Calculated properties

Within r²SCAN, Be2SiS4 (No. 31) is found to have a ΔEf of -1.0 eV/atom.

Within Boltzmann equation in PET-MAD, on a structure that the potential relaxed and DFT didn't, AuGaTe2 (Ibam) (temperature: 300) is found to have an average κL at 300 K (MLIP, BTE) of 1.34 W/m·K, a κL along the highest-κL direction (BTE, MLIP, 300 K) of 1.92 W/m·K, a smallest principal value of the MLIP-based BTE lattice thermal conductivity tensor at 300 K of 0.32 W/m·K, a lattice thermal conductivity anisotropy ratio κ_max/κ_min at 300 K (BTE, machine-learned potential) of 5.92, a κL,avg (300 K, isotopically pure, BTE, MLIP) of 1.35 W/m·K and a mode-averaged relative phonon linewidth ⟨Γ/ω⟩ (MLFF + BTE, 300 K) of 5.63 %.

Within r²SCAN, a HfNi3(211) slab (No. 221) (NM calculation) is found to have a surface formation energy of 2.5 J m-2.

Hg2In4O2S5Cl2 (No. 6) was studied in r²SCAN+rVV10, where its volumetric mass density equals 5.38 g/cm³, its energy above the convex hull of competing phases equals 41 meV atom⁻¹ and its E_coh per atom equals 3.37 eV/atom.

Within derived from displacements and Berry phases for the dielectric response (r²SCAN+U), CmTiMoO6 (Pna21) is found to have a mean polar phonon frequency of 160 cm-1.

an AlTeI(001) slab (No. 61) was studied in r²SCAN, where its surface formation energy equals 0.0 J m-2.

Within r²SCAN, Cu3In7 (No. 229) is found to have a mean atomic volume of 21 Å^3/atom.

Within r²SCAN+rVV10, CuAl3P2Se2 (P-4m2) is found to have a ΔEf of -0.7 eV/atom.